Relaxed structures from a DFT study of Nb on Ge's site in Ge4Se3S (P-1)

They can include metastable forms and reference structures, such as a clean host or a free molecule. Learned potentials proposed many of the starting structures, and made any amorphous part.

A periodic cell (Ge31NbS8Se24, charge -2, atomic moments summing to 0.7 μB), relaxed in r2SCAN+rVV10:
64
Lattice="-11.7588 0.0165 -0.0215 3.5389 -2.9523 -10.8487 -3.7098 -11.5476 0.0072" pbc="T T T"
Ge -5.824 -13.476 -9.559
Ge -6.955 -7.725 -9.6
Ge -4.476 -4.84 -9.492
Ge -11.76 -13.226 -9.429
Ge -3.363 -10.631 -9.377
Ge -0.983 -7.709 -9.427
Ge 1.428 -4.753 -9.407
Se -8.333 -13.85 -9.305
Se -5.918 -10.945 -9.294
Ge -9.474 -10.582 -9.335
Se -6.994 -5.19 -9.295
Se -2.472 -13.769 -9.153
Se -3.505 -8.077 -9.237
Se -9.447 -8.036 -9.182
Se -1.089 -5.145 -9.221
Se -0.155 -10.83 -8.598
S -8.756 -11.005 -7.078
Se -6.49 -8.053 -7.099
S -4.033 -5.172 -7.119
S -9.852 -5.106 -7.072
Se -1.765 -2.243 -7.058
Se -7.526 -2.303 -7.038
S -3.206 -10.911 -6.947
Se -0.634 -7.792 -6.889
Ge -6.384 -10.603 -6.788
Ge -3.981 -7.596 -6.774
Ge -7.459 -4.806 -6.771
Ge -4.999 -1.863 -6.801
Ge -9.868 -7.511 -6.651
Ge -1.662 -4.762 -6.717
Ge -2.964 -13.295 -6.637
Nb -0.979 -10.22 -6.007
Ge -10.715 -10.116 -4.459
Ge -12.428 -12.24 -4.434
Ge -7.927 -7.045 -4.162
Ge -2.085 -6.794 -4.183
Ge -11.191 -3.944 -4.205
Ge -4.618 -9.657 -4.14
Ge -5.463 -3.968 -4.137
Ge -3.138 -1.119 -4.134
S -2.169 -9.228 -3.994
Se -4.35 -12.214 -3.861
S -7.75 -9.375 -3.867
Se -11.297 -6.487 -3.869
Se -5.384 -6.507 -3.857
S -8.878 -3.656 -3.894
Se -10.033 -12.419 -3.838
S -3.068 -3.549 -3.82
Se -10.858 -9.432 -1.93
Se -9.426 -0.579 -1.902
Se -2.478 -6.425 -1.653
Se -11.83 -3.544 -1.708
Ge -13.332 -9.651 -1.567
Se -4.885 -9.34 -1.609
Se -8.354 -6.543 -1.644
Ge -8.529 -3.971 -1.591
Se -5.959 -3.642 -1.642
Se -3.533 -0.675 -1.632
Ge -7.461 -9.638 -1.548
Ge -2.592 -3.875 -1.462
Ge -10.851 -6.941 -1.403
Ge -4.988 -6.805 -1.361
Ge -0.122 -1.025 -1.404
Ge -6.029 -1.103 -1.305

A periodic cell (Ge31NbS8Se24, charge -2, atomic moments summing to 1.9 μB), relaxed in r2SCAN+rVV10 with forces of up to 0.14 eV/Å left:
64
Lattice="-11.7588 0.0165 -0.0215 3.5389 -2.9523 -10.8487 -3.7098 -11.5476 0.0072" pbc="T T T"
Ge -5.859 -13.466 -9.576
Ge -6.974 -7.712 -9.578
Ge -1.031 -7.715 -9.451
Ge -4.477 -4.84 -9.485
Ge -11.77 -13.239 -9.427
Ge -3.442 -10.599 -9.42
Ge 1.417 -4.741 -9.405
Se -8.361 -13.855 -9.305
Se -6.004 -10.945 -9.317
Ge -9.498 -10.595 -9.327
Se -6.994 -5.171 -9.282
Se -2.478 -13.763 -9.152
Se -9.466 -8.05 -9.181
Se -3.544 -8.05 -9.227
Se -1.102 -5.148 -9.23
Se -0.161 -10.869 -8.605
S -8.779 -10.996 -7.055
Se -6.496 -8.047 -7.077
S -4.054 -5.187 -7.108
S -9.888 -5.116 -7.074
Se -1.786 -2.233 -7.064
S -3.274 -10.884 -7.039
Se -7.544 -2.299 -7.016
Se -0.653 -7.853 -6.922
Ge -6.394 -10.605 -6.801
Ge -7.494 -4.809 -6.764
Ge -5.016 -1.864 -6.796
Ge -3.993 -7.601 -6.746
Ge -9.917 -7.53 -6.662
Ge -1.674 -4.766 -6.742
Ge -2.993 -13.223 -6.636
Nb -1.041 -10.281 -5.955
Ge -10.569 -9.954 -4.466
Ge -12.41 -12.231 -4.278
Ge -7.853 -7.084 -4.155
Ge -2.069 -6.801 -4.159
Ge -11.22 -3.941 -4.191
Ge -4.64 -9.651 -4.101
Ge -5.455 -3.966 -4.13
Ge -3.124 -1.136 -4.143
Se -10.009 -12.405 -3.87
Se -4.338 -12.216 -3.871
S -2.147 -9.228 -3.899
Se -11.296 -6.491 -3.875
S -8.915 -3.611 -3.876
S -7.556 -9.391 -3.832
Se -5.349 -6.502 -3.829
S -3.063 -3.554 -3.807
Se -10.842 -9.412 -1.872
Se -9.4 -0.59 -1.833
Se -8.35 -6.54 -1.659
Se -11.838 -3.534 -1.693
Se -4.825 -9.346 -1.551
Se -2.46 -6.432 -1.611
Ge -8.537 -3.974 -1.575
Se -5.97 -3.643 -1.64
Se -3.517 -0.697 -1.638
Ge -7.395 -9.656 -1.511
Ge -13.306 -9.635 -1.493
Ge -10.848 -6.926 -1.391
Ge -2.601 -3.892 -1.443
Ge -0.125 -1.017 -1.41
Ge -4.958 -6.815 -1.319
Ge -6.008 -1.11 -1.343

A periodic cell (Ge31NbS8Se24, atomic moments summing to 2 μB), relaxed in r2SCAN+rVV10 with forces of up to 0.20 eV/Å left:
64
Lattice="-11.7588 0.0165 -0.0215 3.5389 -2.9523 -10.8487 -3.7098 -11.5476 0.0072" pbc="T T T"
Ge -6.963 -7.696 -9.558
Ge -5.821 -13.462 -9.524
Ge -4.472 -4.83 -9.459
Ge -11.761 -13.24 -9.45
Ge -9.459 -10.581 -9.352
Ge -1.014 -7.728 -9.44
Ge 1.404 -4.759 -9.416
Se -8.334 -13.836 -9.296
Ge -3.355 -10.608 -9.333
Se -6.998 -5.157 -9.272
Se -2.486 -13.76 -9.178
Se -5.904 -10.936 -9.245
Se -3.534 -8.064 -9.234
Se -9.471 -8.031 -9.216
Se -1.105 -5.169 -9.198
Se -0.119 -10.858 -8.623
S -8.786 -10.975 -7.059
Se -6.51 -8.029 -7.066
S -4.068 -5.161 -7.086
S -9.901 -5.101 -7.082
Se -7.534 -2.281 -7.045
Se -1.747 -2.227 -7.027
S -3.113 -10.908 -6.906
Se -0.639 -7.867 -6.906
Ge -6.42 -10.573 -6.762
Ge -4.003 -7.584 -6.764
Ge -7.496 -4.797 -6.78
Ge -5.013 -1.848 -6.806
Ge -2.948 -13.315 -6.679
Ge -9.876 -7.5 -6.723
Ge -1.691 -4.756 -6.721
Nb -12.588 -10.331 -5.998
Ge -4.452 -9.796 -4.271
Ge -2.037 -6.842 -4.253
Ge -12.569 -12.588 -4.192
Ge -10.308 -9.878 -4.2
Ge -7.984 -6.91 -4.227
Ge -5.451 -3.978 -4.167
Ge 0.416 -3.889 -4.176
Ge -3.113 -1.197 -4.186
Se -4.306 -12.314 -3.852
S -7.969 -9.339 -3.893
S -2.025 -9.329 -3.941
Se -5.444 -6.523 -3.887
Se -11.285 -6.434 -3.884
S -8.947 -3.441 -3.899
Se -10.097 -12.345 -3.762
S -3.06 -3.602 -3.816
Se -10.838 -9.325 -1.787
Se -9.431 -0.612 -1.771
Se -4.93 -9.379 -1.75
Se -2.504 -6.501 -1.696
Se -8.4 -6.393 -1.717
Se -11.85 -3.556 -1.685
Se -5.958 -3.633 -1.66
Se -3.509 -0.69 -1.662
Ge -7.447 -9.705 -1.493
Ge -13.333 -9.645 -1.522
Ge -8.502 -3.856 -1.499
Ge -5.015 -6.857 -1.404
Ge -10.892 -6.783 -1.393
Ge -2.612 -3.964 -1.441
Ge -0.181 -1.034 -1.353
Ge -5.979 -1.121 -1.248

A periodic cell (Ge31NbS8Se24, charge +2, atomic moments summing to 0.7 μB), relaxed in r2SCAN+rVV10 with forces of up to 0.11 eV/Å left:
64
Lattice="-11.7588 0.0165 -0.0215 3.5389 -2.9523 -10.8487 -3.7098 -11.5476 0.0072" pbc="T T T"
Ge -5.884 -13.484 -9.494
Ge -11.816 -13.267 -9.517
Ge -6.963 -7.517 -9.518
Ge -9.367 -10.516 -9.404
Ge -0.981 -7.851 -9.36
Ge 1.36 -4.86 -9.388
Ge -4.578 -4.77 -9.387
Ge -3.274 -10.7 -9.265
Se -8.403 -13.783 -9.199
Se -2.542 -13.839 -9.23
Se -5.829 -10.966 -9.181
Se -3.47 -8.174 -9.157
Se -9.443 -7.969 -9.201
Se -1.138 -5.287 -9.172
Se -7.084 -4.995 -9.06
Se -0.071 -10.83 -8.738
S -8.778 -10.841 -7.068
Se -6.491 -7.983 -7.032
S -4.08 -5.182 -7.049
S -10.019 -5.131 -7.014
Se -1.765 -2.33 -7.01
Se -7.704 -1.947 -6.997
S -2.865 -11.099 -6.811
Se -0.541 -8.225 -6.777
Ge -8.822 -13.23 -6.711
Ge -6.398 -10.506 -6.724
Ge -9.807 -7.554 -6.682
Ge -4 -7.584 -6.715
Ge -1.707 -4.86 -6.721
Ge 0.753 -1.99 -6.737
Ge -7.717 -4.583 -6.531
Nb -12.274 -10.806 -6.02
Ge -4.254 -9.911 -4.374
Ge -1.824 -7.015 -4.44
Ge -3.086 -1.264 -4.287
Ge -7.852 -6.829 -4.169
Ge -5.444 -3.959 -4.202
Se -10.431 -12.047 -4.127
Ge -10.198 -9.484 -4.14
Ge 0.322 -3.964 -4.139
S -1.783 -9.543 -4.024
Ge -9.279 -1.126 -4.037
S -7.835 -9.249 -3.863
S -9.046 -3.443 -3.879
Se -4.264 -12.391 -3.803
Se -11.166 -6.465 -3.818
Se -5.359 -6.474 -3.844
S -3.073 -3.626 -3.831
Se -4.796 -9.411 -1.814
Se -2.412 -6.564 -1.789
Se -3.632 -0.65 -1.792
Se -10.716 -9.302 -1.685
Se -8.312 -6.348 -1.672
Se -6.015 -3.454 -1.724
Ge -13.254 -9.633 -1.585
Se -11.884 -3.61 -1.634
Se -9.49 -0.654 -1.626
Ge -7.324 -9.666 -1.502
Ge -8.505 -3.823 -1.456
Ge -4.869 -6.912 -1.374
Ge -2.635 -4.053 -1.444
Ge -6.096 -0.959 -1.416
Ge -10.797 -6.765 -1.289
Ge -0.268 -1.097 -1.262

A periodic cell (Ge31NbS8Se24, charge +3), relaxed in r2SCAN+rVV10 with forces of up to 0.22 eV/Å left:
64
Lattice="-11.7588 0.0165 -0.0215 3.5389 -2.9523 -10.8487 -3.7098 -11.5476 0.0072" pbc="T T T"
Ge -3.576 -10.483 -9.606
Ge -5.948 -13.374 -9.458
Ge -1.092 -7.715 -9.491
Ge -6.976 -7.587 -9.51
Ge -11.7 -13.414 -9.403
Ge -9.331 -10.568 -9.382
Ge 1.394 -4.871 -9.38
Se -3.621 -7.969 -9.257
Ge -4.482 -4.706 -9.315
Se -6.061 -10.859 -9.184
Se -9.475 -8.017 -9.208
Se -1.129 -5.18 -9.208
Se -7.021 -5.038 -9.169
Se -2.421 -13.841 -9.14
Se -0.111 -10.932 -9.087
Se -8.37 -13.758 -8.873
S -3.137 -10.856 -7.187
S -8.939 -10.775 -6.982
Se -6.552 -7.914 -7.004
S -9.968 -5.168 -7.041
S -3.997 -5.161 -6.981
Se -0.686 -8.059 -6.948
Se -1.58 -2.234 -6.942
Ge -2.891 -13.166 -6.806
Se -7.687 -2.181 -6.805
Ge -0.82 -10.552 -6.713
Ge -6.536 -10.438 -6.667
Ge -9.894 -7.602 -6.704
Ge -4.004 -7.589 -6.723
Ge -7.607 -4.804 -6.682
Ge -1.581 -4.834 -6.716
Ge -8.908 -13.098 -6.354
Nb -9.162 -1.267 -4.544
Ge -2.909 -1.344 -4.432
Ge -5.325 -4.092 -4.343
Ge -7.907 -6.917 -4.19
Ge -4.274 -9.75 -4.108
Ge -10.274 -9.534 -4.111
Ge -2.073 -6.929 -4.088
Ge 0.12 -4.03 -4.076
Se -10.401 -12.148 -4.008
Se -3.856 -12.328 -3.915
Se -5.384 -6.592 -3.875
S -9.134 -3.494 -3.94
S -7.885 -9.31 -3.837
S -1.934 -9.331 -3.761
Se -11.336 -6.49 -3.798
S -2.962 -3.687 -3.836
Se -5.997 -3.568 -1.852
Se -9.266 -0.746 -1.923
Se -3.509 -0.734 -1.921
Se -8.367 -6.404 -1.673
Se -4.873 -9.424 -1.638
Se -10.743 -9.331 -1.6
Se -2.495 -6.498 -1.576
Se -11.846 -3.602 -1.589
Ge -7.392 -9.783 -1.491
Ge -8.454 -3.897 -1.502
Ge -6.007 -1.075 -1.499
Ge -13.225 -9.757 -1.437
Ge -5 -6.873 -1.359
Ge -2.632 -3.94 -1.385
Ge -10.862 -6.787 -1.286
Ge 0.003 -1.093 -1.35

A periodic cell (Ge31NbS8Se24, charge +1, atomic moments summing to 1.4 μB), relaxed in r2SCAN+rVV10 with forces of up to 0.12 eV/Å left:
64
Lattice="-11.7588 0.0165 -0.0215 3.5389 -2.9523 -10.8487 -3.7098 -11.5476 0.0072" pbc="T T T"
Ge -3.565 -10.491 -9.596
Ge -5.928 -13.394 -9.496
Ge -1.095 -7.699 -9.503
Ge -6.971 -7.598 -9.524
Ge -11.735 -13.406 -9.381
Ge -9.346 -10.569 -9.384
Ge 1.396 -4.857 -9.386
Ge -4.504 -4.742 -9.378
Se -6.059 -10.876 -9.226
Se -9.475 -8.02 -9.206
Se -3.617 -7.979 -9.249
Se -1.122 -5.165 -9.208
Se -7.029 -5.064 -9.161
Se -2.452 -13.836 -9.13
Se -0.119 -10.921 -9.053
Se -8.385 -13.774 -9.041
S -3.151 -10.83 -7.186
S -8.899 -10.828 -7.007
Se -0.703 -8.053 -6.958
Se -6.545 -7.953 -7.016
S -9.972 -5.173 -7.04
S -4.018 -5.135 -7.026
Se -1.623 -2.228 -6.954
Ge -2.926 -13.163 -6.782
Se -7.668 -2.218 -6.823
Ge -6.496 -10.478 -6.7
Ge -9.911 -7.605 -6.697
Ge -4.016 -7.552 -6.718
Ge -1.614 -4.816 -6.699
Ge -0.829 -10.545 -6.648
Ge -7.608 -4.817 -6.624
Ge -8.838 -13.191 -6.473
Nb -12.83 -12.782 -4.654
Ge -2.93 -1.271 -4.3
Ge -10.262 -9.687 -4.15
Ge -7.918 -6.921 -4.157
Ge -5.415 -3.986 -4.168
Ge -4.332 -9.722 -4.095
Ge -2.066 -6.894 -4.081
Ge 0.396 -4.025 -4.117
Se -10.249 -12.236 -4.008
Se -3.986 -12.283 -3.894
S -9.01 -3.622 -3.907
S -7.875 -9.323 -3.836
S -1.994 -9.295 -3.757
Se -11.312 -6.525 -3.827
Se -5.396 -6.52 -3.847
S -3.016 -3.634 -3.809
Se -9.293 -0.707 -1.983
Se -3.478 -0.708 -1.796
Se -8.388 -6.426 -1.662
Se -5.981 -3.577 -1.705
Se -10.753 -9.364 -1.638
Se -4.884 -9.384 -1.611
Se -2.506 -6.454 -1.585
Se -11.83 -3.596 -1.636
Ge -7.4 -9.746 -1.488
Ge -8.524 -3.873 -1.515
Ge -6.015 -1.06 -1.503
Ge -13.241 -9.777 -1.44
Ge -2.607 -3.899 -1.403
Ge -10.878 -6.83 -1.328
Ge -5.006 -6.845 -1.341
Ge 0.022 -1.094 -1.35

A periodic cell (Ge31NbS8Se24, charge -1), relaxed in r2SCAN+rVV10 with forces of up to 0.13 eV/Å left:
64
Lattice="-11.7588 0.0165 -0.0215 3.5389 -2.9523 -10.8487 -3.7098 -11.5476 0.0072" pbc="T T T"
Ge -11.758 -13.447 -9.494
Ge -3.494 -10.496 -9.475
Ge -6.959 -7.657 -9.539
Ge -5.779 -13.442 -9.434
Ge -9.359 -10.609 -9.396
Ge -1.061 -7.669 -9.443
Ge -4.465 -4.8 -9.407
Ge 1.377 -4.748 -9.383
Se -8.309 -13.807 -9.215
Se -6.001 -10.889 -9.227
Se -9.458 -8.059 -9.235
Se -3.595 -7.959 -9.237
Se -7.015 -5.114 -9.243
Se -1.137 -5.124 -9.167
Se -2.415 -13.787 -8.955
Se -0.118 -10.977 -9.021
S -3.174 -10.78 -7.085
S -9.919 -5.21 -7.063
S -8.843 -10.931 -7.047
Se -0.667 -8.072 -6.951
Se -6.538 -7.958 -7.029
S -4.071 -5.112 -7.036
Se -7.424 -2.261 -6.961
Se -1.655 -2.187 -6.946
Ge -8.58 -13.348 -6.698
Ge -6.472 -10.512 -6.728
Ge -9.917 -7.635 -6.717
Ge -4.005 -7.529 -6.725
Ge -7.529 -4.846 -6.734
Ge -1.657 -4.7 -6.672
Ge -0.871 -10.752 -6.587
Ge -2.67 -13.084 -6.423
Nb -8.748 -1.423 -4.879
Ge 0.486 -3.995 -4.311
Ge -10.206 -9.774 -4.187
Ge -6.969 -12.624 -4.074
Ge -4.492 -9.654 -4.078
Ge -7.919 -6.936 -4.136
Ge -2.072 -6.904 -4.144
Ge -5.47 -3.909 -4.112
S -8.918 -3.695 -4
Se -10.087 -12.277 -3.904
Se -11.317 -6.547 -3.872
Se -4.482 -12.176 -3.833
S -7.827 -9.329 -3.776
S -2.072 -9.296 -3.835
Se -5.41 -6.462 -3.815
S -3.102 -3.511 -3.776
Se -9.421 -0.728 -2.29
Se -11.822 -3.564 -1.795
Se -10.771 -9.398 -1.699
Se -8.405 -6.432 -1.654
Ge -13.28 -9.851 -1.575
Se -4.912 -9.311 -1.567
Se -2.498 -6.422 -1.63
Ge -8.513 -3.872 -1.575
Se -5.996 -3.547 -1.639
Se -3.64 -0.638 -1.576
Ge -0.067 -1.053 -1.462
Ge -7.446 -9.648 -1.389
Ge -10.912 -6.859 -1.387
Ge -2.567 -3.871 -1.429
Ge -6.165 -1 -1.366
Ge -4.999 -6.777 -1.313

A periodic cell (Ge31NbS8Se24, charge -1, atomic moments summing to 1.4 μB), relaxed in r2SCAN+rVV10:
64
Lattice="-11.7588 0.0165 -0.0215 3.5389 -2.9523 -10.8487 -3.7098 -11.5476 0.0072" pbc="T T T"
Ge -5.825 -13.453 -9.456
Ge -11.733 -13.436 -9.47
Ge -3.505 -10.503 -9.468
Ge -6.958 -7.675 -9.531
Ge -9.365 -10.601 -9.374
Ge -1.051 -7.676 -9.419
Ge -4.487 -4.808 -9.41
Ge 1.375 -4.765 -9.347
Se -8.353 -13.811 -9.227
Se -6.015 -10.905 -9.24
Se -9.462 -8.055 -9.204
Se -3.591 -7.969 -9.229
Se -7.019 -5.142 -9.226
Se -1.136 -5.13 -9.162
Se -2.43 -13.776 -8.997
Se -0.122 -10.979 -8.982
S -3.2 -10.777 -7.068
S -8.844 -10.94 -7.035
Se -6.53 -8.003 -7.028
S -9.924 -5.184 -7.029
S -4.069 -5.126 -7.042
Se -7.475 -2.333 -6.962
Se -1.722 -2.187 -6.961
Se -0.677 -8.07 -6.932
Ge -6.456 -10.544 -6.731
Ge -9.943 -7.614 -6.69
Ge -4.008 -7.549 -6.72
Ge -7.518 -4.887 -6.698
Ge -1.674 -4.71 -6.668
Ge -4.917 -1.813 -6.707
Ge -2.753 -13.096 -6.559
Ge -0.87 -10.793 -6.543
Nb -8.771 -1.32 -4.862
Ge -11.245 -3.973 -4.286
Ge -10.215 -9.76 -4.199
Ge -6.9 -12.632 -4.087
Ge -4.482 -9.649 -4.052
Ge -7.922 -6.91 -4.144
Ge -2.081 -6.882 -4.127
Ge -5.464 -3.905 -4.104
S -8.893 -3.693 -3.961
Se -10.073 -12.261 -3.931
Se -11.315 -6.537 -3.867
Se -4.401 -12.188 -3.833
S -7.831 -9.311 -3.789
S -2.085 -9.268 -3.797
Se -5.409 -6.457 -3.816
S -3.087 -3.515 -3.765
Se -9.407 -0.707 -2.213
Se -11.814 -3.565 -1.757
Se -10.782 -9.391 -1.703
Se -8.403 -6.436 -1.649
Se -2.507 -6.408 -1.611
Ge -8.544 -3.871 -1.553
Se -6.001 -3.55 -1.639
Se -3.603 -0.639 -1.596
Ge -13.29 -9.826 -1.535
Se -4.925 -9.307 -1.546
Ge -7.459 -9.65 -1.414
Ge -10.904 -6.859 -1.38
Ge -2.571 -3.866 -1.412
Ge -0.036 -1.06 -1.43
Ge -6.141 -1.009 -1.405
Ge -5.01 -6.767 -1.312

A periodic cell (Ge31NbS8Se24, charge -3), relaxed in r2SCAN+rVV10:
64
Lattice="-11.7588 0.0165 -0.0215 3.5389 -2.9523 -10.8487 -3.7098 -11.5476 0.0072" pbc="T T T"
Ge -6.951 -7.735 -9.502
Ge -5.797 -13.514 -9.448
Ge -11.695 -13.441 -9.354
Ge -3.456 -10.56 -9.431
Ge -1.033 -7.651 -9.388
Ge -4.467 -4.853 -9.416
Ge 1.376 -4.693 -9.355
Se -5.993 -10.943 -9.273
Ge -9.377 -10.63 -9.345
Se -8.352 -13.858 -9.242
Se -9.457 -8.072 -9.177
Se -3.58 -7.991 -9.244
Se -7.007 -5.193 -9.225
Se -1.143 -5.088 -9.205
Se -2.405 -13.734 -8.932
Se -0.101 -10.998 -8.889
S -3.2 -10.769 -7.067
S -4.063 -5.167 -7.052
S -8.798 -10.986 -7.033
Se -6.496 -8.087 -7.016
S -9.925 -5.147 -7.047
Se -1.757 -2.229 -6.976
Se -0.694 -7.97 -6.936
Ge -6.397 -10.64 -6.772
Se -7.441 -2.382 -6.837
Ge -10.001 -7.562 -6.685
Ge -3.976 -7.599 -6.746
Ge -7.502 -4.936 -6.716
Ge -1.651 -4.727 -6.701
Ge -4.856 -1.862 -6.725
Ge -2.616 -13.042 -6.427
Ge -12.617 -10.948 -6.384
Nb -8.707 -1.368 -4.824
Ge -11.253 -3.93 -4.293
Ge -10.242 -9.763 -4.23
Ge -7.937 -6.891 -4.196
Ge -6.957 -12.597 -4.098
Ge -4.504 -9.618 -4.051
Ge -2.124 -6.829 -4.089
Ge -5.497 -3.86 -4.081
S -8.883 -3.754 -3.989
Se -10.047 -12.251 -3.92
Se -11.36 -6.505 -3.853
Se -4.462 -12.151 -3.815
S -7.844 -9.294 -3.792
S -2.12 -9.203 -3.768
Se -5.437 -6.423 -3.814
S -3.114 -3.478 -3.741
Se -9.407 -0.71 -2.274
Se -11.834 -3.535 -1.752
Se -10.795 -9.381 -1.721
Se -8.432 -6.412 -1.661
Se -2.544 -6.348 -1.577
Ge -8.588 -3.859 -1.573
Se -6.041 -3.511 -1.621
Se -3.635 -0.591 -1.585
Ge -13.302 -9.831 -1.538
Se -4.947 -9.276 -1.546
Ge -7.481 -9.599 -1.415
Ge -10.92 -6.848 -1.369
Ge -2.597 -3.8 -1.39
Ge -6.163 -0.95 -1.369
Ge -0.044 -1.023 -1.436
Ge -5.053 -6.738 -1.307

A periodic cell (Ge31NbS8Se24, charge -2, atomic moments summing to 0.7 μB), relaxed in r2SCAN+rVV10:
64
Lattice="-11.7588 0.0165 -0.0215 3.5389 -2.9523 -10.8487 -3.7098 -11.5476 0.0072" pbc="T T T"
Ge -3.473 -10.52 -9.471
Ge -6.962 -7.699 -9.511
Ge -5.791 -13.482 -9.425
Ge -11.718 -13.428 -9.422
Ge -9.382 -10.621 -9.363
Ge -1.042 -7.655 -9.401
Ge -4.485 -4.835 -9.408
Ge 1.368 -4.713 -9.36
Se -8.335 -13.841 -9.24
Se -5.989 -10.921 -9.245
Se -9.461 -8.069 -9.192
Se -3.585 -7.975 -9.241
Se -7.023 -5.165 -9.226
Se -1.15 -5.095 -9.191
Se -2.411 -13.746 -8.956
Se -0.109 -10.991 -8.93
S -3.203 -10.776 -7.075
S -8.809 -10.979 -7.035
Se -6.519 -8.032 -7.014
S -9.934 -5.167 -7.049
S -4.071 -5.147 -7.043
Se -1.734 -2.21 -6.952
Se -0.694 -8.013 -6.936
Se -7.419 -2.356 -6.903
Ge -6.432 -10.581 -6.741
Ge -9.985 -7.586 -6.691
Ge -3.992 -7.57 -6.736
Ge -7.523 -4.897 -6.707
Ge -1.66 -4.717 -6.685
Ge -4.852 -1.856 -6.722
Ge -2.638 -13.04 -6.453
Ge -0.933 -10.875 -6.421
Nb -8.715 -1.357 -4.859
Ge -10.214 -9.757 -4.198
Ge -7.928 -6.912 -4.15
Ge 0.465 -3.978 -4.242
Ge -6.936 -12.615 -4.066
Ge -4.489 -9.638 -4.058
Ge -2.112 -6.858 -4.098
Ge -5.481 -3.886 -4.095
S -8.925 -3.718 -3.986
Se -10.051 -12.254 -3.903
Se -11.349 -6.516 -3.851
Se -4.444 -12.171 -3.816
S -7.826 -9.305 -3.769
S -2.093 -9.24 -3.787
Se -5.423 -6.441 -3.804
S -3.106 -3.499 -3.739
Se -9.402 -0.713 -2.24
Se -10.78 -9.382 -1.705
Se -8.421 -6.42 -1.653
Se -11.839 -3.554 -1.731
Se -4.926 -9.3 -1.552
Se -2.525 -6.377 -1.585
Ge -8.572 -3.854 -1.582
Se -6.03 -3.527 -1.634
Se -3.622 -0.619 -1.57
Ge -13.291 -9.831 -1.537
Ge -7.458 -9.627 -1.389
Ge -10.915 -6.854 -1.368
Ge -2.598 -3.832 -1.384
Ge -6.157 -0.98 -1.366
Ge -0.046 -1.036 -1.432
Ge -5.026 -6.764 -1.295

A periodic cell (Ge31NbS8Se24, atomic moments summing to 2 μB), relaxed in r2SCAN+rVV10 with forces of up to 0.12 eV/Å left:
64
Lattice="-11.7588 0.0165 -0.0215 3.5389 -2.9523 -10.8487 -3.7098 -11.5476 0.0072" pbc="T T T"
Ge -11.739 -13.444 -9.482
Ge -5.845 -13.436 -9.491
Ge -3.523 -10.505 -9.536
Ge -6.965 -7.651 -9.537
Ge -1.073 -7.726 -9.453
Ge -9.338 -10.596 -9.394
Ge -4.474 -4.79 -9.393
Ge 1.406 -4.844 -9.366
Se -8.342 -13.802 -9.165
Se -6.018 -10.906 -9.226
Se -9.471 -8.053 -9.215
Se -3.602 -7.986 -9.219
Se -1.107 -5.197 -9.15
Se -7.005 -5.123 -9.199
Se -2.446 -13.837 -9.075
Se -0.105 -10.97 -9.03
S -3.143 -10.849 -7.137
S -8.867 -10.905 -7.036
Se -6.529 -7.977 -7.027
S -9.936 -5.21 -7.03
S -4.041 -5.136 -7.027
Se -7.531 -2.294 -6.966
Se -1.671 -2.223 -6.966
Se -0.659 -8.094 -6.924
Ge -2.917 -13.192 -6.67
Ge -6.479 -10.514 -6.711
Ge -9.875 -7.64 -6.692
Ge -4.008 -7.555 -6.698
Ge -7.546 -4.867 -6.673
Ge -1.641 -4.775 -6.664
Ge -8.713 -13.31 -6.633
Ge -0.82 -10.619 -6.622
Nb -12.526 -12.841 -4.839
Ge -10.205 -9.714 -4.159
Ge -11.304 -3.992 -4.196
Ge -6.88 -12.639 -4.091
Ge -4.446 -9.665 -4.052
Ge -7.918 -6.911 -4.146
Ge -2.09 -6.865 -4.094
Ge -5.446 -3.915 -4.102
Se -10.092 -12.244 -3.952
S -8.922 -3.666 -3.951
Se -4.381 -12.215 -3.833
S -7.828 -9.315 -3.793
S -2.056 -9.257 -3.783
Se -11.317 -6.522 -3.847
Se -5.408 -6.473 -3.825
S -3.069 -3.515 -3.769
Se -9.401 -0.702 -2.199
Se -10.773 -9.374 -1.679
Se -8.386 -6.414 -1.657
Se -11.819 -3.555 -1.703
Se -4.923 -9.312 -1.562
Se -2.5 -6.416 -1.59
Se -6.007 -3.537 -1.643
Se -3.598 -0.645 -1.608
Ge -13.284 -9.817 -1.512
Ge -8.545 -3.848 -1.544
Ge -7.451 -9.659 -1.415
Ge -10.88 -6.837 -1.356
Ge -2.588 -3.869 -1.412
Ge -6.136 -1.001 -1.421
Ge -0.039 -1.042 -1.412
Ge -5.007 -6.773 -1.324
